Cu at the Σ5 symmetric tilt GB in bcc W with boundary plane (310) and tilt axis [001] (substitutional solute on the W site, 3.15 atoms nm⁻²) was studied in PBEsol + SOC + Landauer transport (remark: the same calculation in r2SCAN missed its lab check on pure metals' clean boundaries; may not be converged), where its ΔγGB (specific resistance change from the clean GB) equals 0.33 fΩ m², its area-specific resistance equals 1.57 fΩ m², its average electron reflection coefficient equals 55.8 % and its Landauer conductance per unit area equals 0.3563 ×10¹⁵ S/m². Ta at the Σ9 (221)[1-10] symmetric tilt grain boundary in fcc Ir (substituting for Ir, 1.13 solute atoms per nm²) was studied in PBEsol + SOC + Landauer transport (remark: the same calculation in r2SCAN missed its lab check on pure metals' clean boundaries; may not be converged), where its ΔγGB (specific resistance change from the clean GB) equals 0.062 fΩ m², its area-specific resistance equals 0.734 fΩ m², its average electron reflection coefficient equals 57.9 % and its Landauer conductance per unit area equals 0.7889 ×10¹⁵ S/m².